Simulation summary

According to r2SCAN+rVV10, the reaction HfCp2Me2 → Hf(C5H5)2Me* + Me* (HfCp2Me2 = bis(cyclopentadienyl)dimethylhafnium) at a full inhibitor layer of ethanol (bound by EtOH → C2H5O* + ½ H2; 6.7 per nm²), less one molecule per cell, on W(110) (clean surface) (lateral cell area: 1.48 nm²) (remark: an unconfirmed saddle; the reference layer relaxed to a lower form) has a Bader charge on the reacting W atom in the transition state of 0.35 e, a Bader charge on the reacting Hf atom in the transition state of 1.96 e and a Bader charge on the reacting C atom in the transition state of -0.46 e.